DFT results

Task: estimate the RPBE result for Zn located at the Σ7 (321)[-111] symmetrical tilt grain boundary in body-centred cubic Mo (one solute atom per 0.93 nm²) (remark: only its sign in r2SCAN was checked against measurements).
Answer: Rice-Wang change in the work of separation per solute atom (negative if embrittling) (solute at its most stable site on either fracture surface) -0.81 eV

Task: estimate the RPBE result for W at the coincidence interface of Ru(0001) with Si-terminated 3C-SiC(111) (one solute atom per 0.76 nm², matched at 4:3 surface cells, rotated by 30°, SiC strained by 1.4% and 1.4%) (remark: the same calculation in r2SCAN missed its lab check; an idealized interface, with no sites tried inside the SiC).
Answer: Rice-Wang change in the work of separation per solute atom (negative if embrittling) (solute on the Ru fracture surface) -0.05 eV

Task: estimate the RPBE+D4 result for H at the coincidence interface of Cu(111) with two sheets of graphene (one solute atom per 0.66 nm², matched at 12:13 surface cells, rotated by 16.1°, graphene strained by -1.5% and -1.5%) (remark: the same calculation in r2SCAN missed its lab check; an idealized interface, with no sites tried inside the graphene).
Answer: Rice-Wang change in the work of separation per solute atom (negative if embrittling) (solute on the graphene fracture surface) 1.66 eV

Task: estimate the RPBE result for O in the symmetric tilt Σ3(112)/[1-10] GB of fcc Cu (one solute atom per 0.63 nm²) (remark: only its sign in r2SCAN was checked against measurements).
Answer: Rice-Wang change in the work of separation per solute atom (negative if embrittling) (solute left where the cleavage finds it) -1.14 eV

Q: What does r2SCAN give for Ti substituting for Ni at the Σ3 (111)[1-10] symmetric tilt grain boundary in NiAl with the CsCl structure (one solute atom per 0.57 nm²) (remark: not checked against measurements)?
A: The Rice-Wang change in the work of separation per solute atom (negative if embrittling) (solute at its most stable site on either fracture surface) is -0.68 eV, the change in the work of separation per area (solute at its most stable site on either fracture surface) is -0.19 J/m² and the free-surface segregation energy from a substitutional site in bulk NiAl (negative if bound) (solute at its most stable site on either fracture surface) is -1.38 eV.

Task: estimate the PBEsol result for P in the symmetric tilt Σ3(111)/[1-10] GB of fcc Ir (one solute atom per 0.77 nm²) (remark: only its sign in r2SCAN was checked against measurements).
Answer: Rice-Wang change in the work of separation per solute atom (negative if embrittling) (solute at its most stable site on either fracture surface) -3.11 eV

Q: What does r2SCAN give for interfacial F in the Mo(110)/SiO2(0001) coincidence interface (crystalline SiO2, α-quartz structure, O-terminated) (one solute atom per 1.19 nm², matched at 17:6 surface cells, rotated by 4.7°, SiO2 strained by -0.9% and -4.3%) (remark: this method missed its lab check; an idealized interface, with no sites tried inside the SiO2; the partner has distorted; the conductor would break within itself first; the fracture surfaces are metastable; the bare oxygen-rich face may have a lower form)?
A: The Rice-Wang change in the work of separation per solute atom (negative if embrittling) (solute on the Mo fracture surface) is -1.13 eV and the change in the work of separation per area (solute on the Mo fracture surface) is -0.15 J/m².

Q: What does PBEsol give for C at the Cu(111)/TaN(0001) coincidence interface with N-terminated WC-type TaN (one solute atom per 0.66 nm², matched at 4:3 surface cells, rotated by 30°, TaN strained by -0.6% and -0.6%) (remark: the same calculation in r2SCAN missed its lab check; an idealized interface, with no sites tried inside the TaN; the fracture surfaces are metastable)?
A: The Rice-Wang change in the work of separation per solute atom (negative if embrittling) (solute on the Cu fracture surface) is 0.00 eV.